Computed values

DFT (PBE) predicts that Al5PAs3Sb in R3m (remark: without LO-TO splitting) has a highest-frequency Γ mode without LO–TO splitting of 419 cm⁻¹.

PET-OMat-S (machine-learned potential) predicts that WMoC in R3m (remark: without LO-TO splitting) has a highest-frequency Γ mode without LO–TO splitting of 612 cm⁻¹.